Simulation summary

- Fe5Co2PtNi2 (P4/mmm): EAM (force field) (remark: doubtful: it relaxed to a cell whose proportions differ from the given one's by over 8%) lowest optical-branch frequency at the BZ center (negative for an imaginary mode) 73.59 1/cm
- GeSi13 (Cm): GFN1-xTB (tight binding) m_h* (harmonic average over directions) 0.281 m0
- Zr2Ni (I4/mcm), 6 GPa: EAM (force field) lowest optical-branch frequency at the BZ center (negative for an imaginary mode) 104.2 1/cm
- CeTi2Ge2Sb (P4mm): DFT (PBE) mean atomic volume 21.7 Å³ per atom
- LiMoP2O8 (P3): DFT (PBEsol) total magnetic moment per atom 0.08 μB/atom
- Pd2GeSi (Pmc21): DFT (PBEsol) ΔH_f -0.55 eV per atom
- La2Au4AgAl (R-3m): MACE-MPA-0 (machine-learned potential) ΔH_f -0.64 eV per atom
- InGa2AlO6 (Cm), 12 GPa: DFT (PBE) electron effective mass 0.25 m0
- Be12Co (I4/mmm): DFT (PBEsol) mean atomic volume 8.0 Å³ per atom
- MoRe (Cmmm), 16 GPa: DFT (PBE) DOS near E_F (about ±0.2 eV) 0.887 states/eV per atom, average Fermi velocity 7.232 10⁵ m/s, enthalpy with the P3m1 phase taken as zero -114.3 meV/atom
- alpha-CsPbBr3, -2.4% uniaxial strain parallel to [111]: PBE0 computed energy gap 2.90 eV
- Ga6AlP2As5 (R3m), -1% uniaxial strain parallel to [0001]: SevenNet-0 (machine-learned potential) mean atomic volume 22.8 Å³ per atom